Simulation summary

| formula | space group | case | functional | remark | result |
|---|---|---|---|---|---|
| ordered CdS₀.₅Se₀.₅ | P3m1 | - | DFT-HSE06 | - | computed largest spacing between adjacent energy levels near the Fermi level 1.736 eV; computed occupied-unoccupied gap 1.736 eV |
| NbSiC₂ | R3m | - | DFT-PBE | - | density of states within about 0.4 eV of the Fermi energy 0.407 states/eV per atom |
| W₅Mo | Cmmm | (010) slab, t_film = 6.8 Å | rSCAN | doubtful: it includes the strain energy of another functional's geometry | specific surface energy 3.48 J/m2 |
| ullmannite-type NiSbSe | - | (001) slab, t_film = 12.1 Å | WC | doubtful: it includes the strain energy of another functional's geometry | specific surface energy 0.71 J/m2 |